{"formula": "2H-WSe2", "sg": "P63/mmc", "case": "vacancy on the W sublattice, 2H polytype, at the measured lattice, charge 0, atom: Se with 2 W at 2.45 to 2.55 Å, 2.5 Å from the defect", "xc": "r2SCAN ΔSCF", "remark": "such values missed their lab check, which had only other elements; the ground state's spin is unsure", "ΔE_B(Se 3d) relative to the perfect crystal [eV]": -0.96, "initial-state contribution to the Se 3d core-level shift relative to the perfect crystal [eV]": -0.56, "core-hole screening component of the selenium 3d XPS chemical shift vs. the defect-free crystal [eV]": -0.40}
{"formula": "diamond cubic Si", "sg": "Fd-3m", "case": "Se on a lattice site adjacent to Sn on a lattice site, charge +2, atom: Se with 3 Si at 2.48 Å and 1 Sn at 2.74 Å, part of the defect", "xc": "PBEsol ΔSCF on r2SCAN geometries", "remark": "such values missed their lab check, which had only other elements; one k-point can split like atoms by about 0.3 eV; less sure, as charge may have moved towards the hole", "Se 3d core-level binding energy shift relative to substitutional Se on the Si site in charge state 0 [eV]": 1.06}